First-principles data

Task: estimate the GLLB-SC result for trigonal GeBi3SbTe7 (P3m1) (+2.4% biaxial strain in the (0001) plane, other dimensions held).
Answer: mean electron mass 0.16 electron masses